Simulation summary

PBEsol run on Ag2CuSn (space group P21/m, monoclinic), under biaxial strain of +3% in the (001) plane finished: a-axis lattice constant = 5.025 angstrom, b = 4.706 angstrom, cell parameter along the c axis = 5.778 angstrom, mass density = 9.674 g cm⁻³, mean distance to the closest neighbouring atom = 2.776 angstrom, shortest Ag–neighbor distance in the first coordination shell = 2.739 angstrom
rev-vdW-DF2 run on SnGe4STe4 (space group R3m), -0.75% biaxial strain in the (11-20) plane finished: V/N = 26.8 Å^3/atom
CHGNet 0.3.0 (machine-learned potential) run on Cd2SSe (space group P-4m2, tetragonal) finished: V/N = 28.0 Å^3/atom
PBEsol run on cubic perovskite KSnI3 (space group Pm-3m) (remark: doubtful: the gap is so narrow that the bands may be crossed or inverted) finished: theoretical Eg = 0.03 eV